HCOOH/hydroxylated wz-ZnO(0001) with a bridging OH coverage of 5.6 nm⁻², molecular adsorption, coverage 0.92 nm⁻² / r2SCAN+rVV10 (remark: the slab has an unscreened polarization field; at best metastable, as a reacted form is lower in r2SCAN+rVV10; a bond of the surface opens) / shortest bond from adsorbate O to surface Zn 1.98 Å / shortest bond from adsorbate C to surface O 1.48 Å / shortest hydrogen bond (O-H···O, from the adsorbate's H to the acceptor) 1.67 Å / largest change in C-O bond length on adsorption 0.138 Å / largest change in O-H bond length on adsorption 0.033 Å / largest change in C-H bond length on adsorption 0.003 Å